Calculated properties

Compound, Symmetry, Method, Total (electronic + ionic) dielectric constant
cadmium metatantalate (CdTa₂O₆), C2/m, PBEsol, 15.3